First-principles data

crystal & symmetry & functional & result \\
\hline
LiHSO$_{4}$ (lithium hydrogen sulfate) & P2$_{1}$/c, #14 & r²SCAN+rVV10 & bulk modulus 25 GPa \\
Ba2FeNbO6 & P-3m1 & r²SCAN+U shifted to the HSE06 gap & refractive index at 589 nm (across c) 2.25; refractive index at 589 nm (along c) 2.28 \\
TiVO4 & I41md & HSE06 hybrid DFT & sizes of the largest moments within atomic spheres (V) 0.81 μB \\
La$_{3}$Zn$_{4}$Al$_{2}$ & C2/m, #12 & r2SCAN meta-GGA & elastic constant (C46) -4.8 GPa \\
Na3V(AsO4)(CO3) & P21/m & r²SCAN+U & mean Bader basin volume (Na) 8.6 Å³; mean Bader basin volume (V) 10.8 Å³; mean Bader basin volume (C) 3.6 Å³; mean Bader basin volume (As) 7.8 Å³; mean Bader basin volume (O) 16.1 Å³ \\
MnCu$_{2}$Zn & Fm-3m, #225 & r2SCAN meta-GGA & shear modulus 40.9 GPa; Young's modulus 111 GPa; Poisson ratio 0.35; density 8.05 g/cm³; hydrostatic bulk modulus 124 GPa; universal anisotropy index 11 \\
CoPaF$_{6}$ & R-3, #148 & r²SCAN+U & electrons per atom (filled shells, F 2p) 5.5; band centre from the valence band top (filled shells, F 2p) -6.68 eV \\
CaIr$_{6}$Ga$_{12}$ & R-3m, #166 & r2SCAN meta-GGA & computed band gap 0.00 eV \\